DFT results

BiBa2I (#166)
functional: r²SCAN+rVV10
density: 5.48 g/cm³
decomposition energy (negative if stable): -16 meV/atom
energy of cohesion: 3.68 eV per atom

LiMg2In (P4/mmm)
functional: DFT-r2SCAN
solar-weighted absorptance of a planar surface: 23 %
plasmonic figure of merit −ε′/ε″ at 250 nm: 2.82
power reflection coefficient at 250 nm: 78 %
luminous transmittance in daylight (10 nm film): 20 %